Computed values

r2SCAN+rVV10 run on polar Pca2₁ ZrO2 containing Lu on 18.8% of cation sites together with compensating O-site vacancies on 4.69% of O sites, stress-free, single Zr26Lu6O61 special quasirandom structure, collective polarization reversal through the nonpolar tetragonal intermediate (remark: not checked against measurements; the polar phase is strongly distorted; the reversed state isn't stable) finished: barrier to reach the tetragonal phase = 3.6 meV per formula unit
r2SCAN+rVV10 run on C2H6 adsorbed on the hydroxylated (-111) surface of monoclinic HfO2 carrying 2.3 terminal OH, 2.3 bridging OH and 2.3 H2O per nm², 0.76 intact molecules per nm² finished: Bader charge on the adsorbate (net, positive for electron loss) = 0.00 e, adsorption-induced change in vacuum level, ΔE_vac = -0.12 eV
LDA on r2SCAN+rVV10 geometries run on a free-standing (111) film of 2 cation layers cut from polar orthorhombic (Pca21) Hf0.5Zr0.5O2, polar axis c, Hf and Zr in alternate planes, with 4 × (O replaced by 2 F) on each face per 45 Å² cell (remark: not checked against measurements; it may have no barrier to the lower form; only metastable) finished: vacuum level difference between the polar faces (positive minus negative) = -0.37 eV
HSE06 run on interstitial O in a non-crystalline In-Ga-Zn mixed oxide (In:Ga:Zn = 1:3:6 by moles of metal), at a site where it rests at charge 0 as a peroxide ion, with O bonded to Ga at 2.25 Å, In at 2.27 Å, and O bonded to Ga at 1.92 Å, Zn at 2.03 Å, Zn at 2.27 Å, Fermi level at the conduction band minimum, against ½O2 (remark: a learned potential made the glass; not checked against measurements, and a related check on crystals missed; one site in one model) finished: formation energy at charge 0 = 0.84 eV, formation energy at charge -2 = -1.02 eV
r2SCAN with a full core hole run on a-InGaZnO4, O atom (neighbours Ga at 1.85 Å (which has 4 O), Zn at 1.89 Å (3 O), Zn at 1.98 Å (4 O); 3.93 Å from the defect) at an O vacancy (charge +2; the missing O was bonded to 2 Ga and 1 Zn; nearest metals Zn at 1.8 Å, Ga at 2.2 Å, Ga at 2.3 Å, Zn at 2.9 Å and Zn at 3.4 Å) (remark: such values missed their lab check; a learned potential made the glass) finished: chemical shift of the O K absorption edge onset vs. the same atom with the defect absent = 0.48 eV, shift of the intensity-weighted mean energy of the O K-edge absorption vs. the same atom with the defect absent = 0.26 eV
r2SCAN run on alpha-quartz SiO2, (As_Si–B_Si) defect complex, charge 0, C1 symmetry, local vibrational mode: the 3rd highest of 3, in a phonon gap (remark: the structure may be metastable in r2SCAN) finished: fraction of the mode's kinetic energy localized on the defect's B atom = 0.33, fraction of the mode's kinetic energy on a nearby Si atom (larger contribution of 2 such atoms) = 0.22, proportion of the vibrational mode's kinetic energy carried by an O neighbour 1.42 Å away from the B of the defect (greater share of 2 such neighbours) = 0.14, fractional contribution of a nearby silicon atom to the kinetic energy of the mode (lesser of 2 such contributions) = 0.13, kinetic energy distribution (KED) fraction for the more weakly contributing of 2 O atoms located 1.42 Å from the defect B = 0.07, fraction of the mode's kinetic energy on one O atom 1.73 Å from the defect B atom = 0.02
PBEsol on HSE06 geometries run on c-Si, (Sn_Si–Zn_Si) defect complex, charge -1, spin 1/2, about C3v symmetry, nucleus: Si with 1 Zn at 2.33 Å and 3 Si at 2.33 to 2.35 Å, 3.83 Å from the atom with the most spin, mean of 3 alike finished: local spin population from Voronoi analysis = 0.030 electrons
r2SCAN+rVV10 run on P42/nmc-phase HfO2 whose cation sites are 18.8% Y and whose O sites are 4.69% vacant, the vacancies compensating the dopant, fully relaxed Hf26Y6O61 supercell, one special quasi-random structure (remark: this method missed its lab check; the polar phase is strongly distorted; the tetragonal cell is distorted, and is tetragonal only on average; nearer to cubic than to tetragonal) finished: energy referenced to the polar Pca21 structure = -52.6 meV per formula unit
r2SCAN+rVV10//rev-vdW-DF2 run on SiHCH3(a) → SiCH3(a) + H(a) on the Cu(111) facet (remark: the same calculation in rev-vdW-DF2 missed its lab check) finished: reaction barrier measured from the adsorbed reactant = 0.22 eV
scalar-relativistic PBE0 run on isolated neutral Mg–Ba atom pair, lowest-energy state found, classical scattering from the repulsive branch, as a function of c.m. collision energy (remark: not checked against measurements) finished: momentum-transfer cross section at 100 eV = 4.39 Å², momentum-transfer cross section at 300 eV = 2.40 Å², momentum-transfer cross section at 1000 eV = 1.19 Å², momentum-transfer cross section at 3000 eV = 0.557 Å²
B2GP-PLYP-D3(BJ)//ωB97X-D3(BJ) run on gas-phase dissociative electron attachment e⁻ + InMe(O2CH) → In(O2CH) + CH3⁻ (remark: not checked against measurements) finished: E_th (thermochemical, 0 K) = 0.66 eV
HISS run on cubic BAs, Va_B, total spin moment of 2 μB in the -1 charge state and 1 μB in the -2 charge state (remark: the spin is unsure; this method missed its lab check) finished: transition level ε(-/2-) measured from the VBM = 1.34 eV, transition level ε(-/2-) measured down from the CBM = 0.81 eV
DD-RSH-CAM run on cubic SrTiO3 (Pm-3m), Mo on Ti's site (remark: a further charge may be stable) finished: most positive stable charge = 2 e
PBEsol run on gadolinium- and fluorine-doped tetragonal ZrO2 (space group P42/nmc) with Gd on 12.5% of the cation sites and F on 6.25% of the anion sites, fully relaxed Zr28Gd4O60F4 supercell, one special quasi-random structure (remark: not checked against measurements; the tetragonal cell is distorted, and is tetragonal only on average) finished: mean high-frequency relative permittivity = 5.29
transition-state theory on optB88-vdW//r2SCAN+rVV10 run on hydroxylated m-ZrO2(-111), bridging OH coverage 4.5 nm⁻², reaction Hf(NEtMe)4 → Hf(NEtMe)3* + NEtMe* (with further changes of bonds; Hf(NEtMe)4 = tetrakis(ethylmethylamido)hafnium), A = 1.33 nm², P = 10 Pa (remark: r2SCAN+rVV10 missed its lab check on sticking probabilities; a higher saddle may lie on the way; an upper limit; no saddle was found) finished: log10 of the reactive uptake coefficient at 250 °C = 0.0
HSE06 run on a-Al2O3-coated a-Si3N4, Al atom (bonded to 4 O at 1.76 to 1.78 Å; 5.1 Å into the amorphous Al2O3 from the interface) in a stack (remark: one small model of the interface) finished: Al IAO charge (ground state) = 1.34 e